DFT results

When an ordered monolayer of the phosphonic acid C11H25O3P (R-PO(OH)2 → RPO3H* + ½ H2, R = undecyl) on bare Au(111) (4.58 molecules per nm², 1 per cell) is calculated with rev-vdW-DF2 (remark: this kind of calculation missed its lab check; without the herringbone reconstruction), the height of the monolayer's topmost atom above that of the uncoated surface, excluding hydrogen atoms is 14.6 Å. We ran rev-vdW-DF2 on an ordered monolayer of the amine C10H6F17N (R-NH2 → RNH2*, R = 1H,1H,2H,2H-perfluorodecyl) on uncoated hexagonal La₂O₃ (0001) (2.99 molecules per nm², 2 per cell) (remark: this kind of calculation missed its lab check) and found that its height of the monolayer's topmost atom above that of the uncoated surface, excluding hydrogen atoms is 12.2 Å. We ran rev-vdW-DF2 on an ordered monolayer of the amine C6H7N (R-NH2 → RNH2*, R = phenyl) on Pt(111) (clean surface) (5 molecules per nm², 2 per cell) (remark: this kind of calculation missed its lab check; not every molecule is bonded to the surface) and found that its height of the monolayer's topmost atom above that of the uncoated surface, excluding hydrogen atoms is 6.0 Å. We ran rev-vdW-DF2 on an ordered monolayer of the phosphonic acid C8H19O3P (R-PO(OH)2 → RPO3H* + ½ H2, R = octyl) on bare WC(0001), ending in W (4.55 molecules per nm², 1 per cell) (remark: this kind of calculation missed its lab check) and found that its height of the monolayer's topmost atom above that of the uncoated surface, excluding hydrogen atoms is 11.3 Å. We ran rev-vdW-DF2 on an ordered monolayer of the phosphonic acid C10H6F17O3P (R-PO(OH)2 → RPO3* + H2, R = 1H,1H,2H,2H-perfluorodecyl) on Ag(111) (clean surface) (2.78 molecules per nm², 1 per cell) (remark: this kind of calculation missed its lab check) and found that its height of the monolayer's topmost atom above that of the uncoated surface, excluding hydrogen atoms is 12.8 Å. When an ordered monolayer of the sulfonic acid C10H5F17O3S (R-SO3H → RSO3* + H*, R = 1H,1H,2H,2H-perfluorodecyl, H* on a surface anion) on bare monoclinic ZrO2(001) (2.48 molecules per nm², 2 per cell) is calculated with rev-vdW-DF2 (remark: this kind of calculation missed its lab check; includes a rearrangement of the surface), the height of the monolayer's topmost atom above that of the uncoated surface, excluding hydrogen atoms is 11.4 Å. We ran rev-vdW-DF2 on an ordered monolayer of the thiol C18H38S (R-SH → RS* + ½ H2, R = octadecyl) on bare NiAl(110) (4.33 molecules per nm², 1 per cell) (remark: this kind of calculation missed its lab check) and found that its height of the monolayer's topmost atom above that of the uncoated surface, excluding hydrogen atoms is 19.3 Å. When an ordered monolayer of the silanetriol C4H12O3Si (O-H* + R-Si(OH)3 → O-Si(OH)2R* + H2O, R = butyl) on Si(111), with one OH on each top Si atom (3.91 molecules per nm², 2 per cell) is calculated with rev-vdW-DF2 (remark: this kind of calculation missed its lab check; the silanes aren't cross-linked), the height of the monolayer's topmost atom above that of the uncoated surface, excluding hydrogen atoms is 6.4 Å.